formula; space group; functional; density ρ [g/cm3]; cohesion energy [eV per atom]
TaMnCoAl; F-43m; r2SCAN meta-GGA; 10.42; 5.19